Calculated properties

At the DFT-r2SCAN level, Al₂Si₂O₇ (space group Fd3̄m) (fixed Sc₂Si₂O₇ cell) shows a lowest q = 0 optical phonon frequency ν_opt (minus sign if imaginary) of -253.5 cm-1.
According to WC, Cu₂Al₅ (space group I4/mmm) ((100) plane strained biaxially by -0.75%) has a density of states N(E) averaged over approximately EF ± 0.2 eV of 0.365 states/eV per atom.
At the DD-RSH-CAM level, C9H8ClNO3 (space group P-1) (at 3 GPa) shows a calculated direct band gap of 5.871 eV.
At the DFT-r2SCAN level, MnNiS2 (space group P-4m2) (remark: doubtful: it includes the strain energy of another functional's geometry) shows an enthalpy of formation of -0.5 eV atom⁻¹.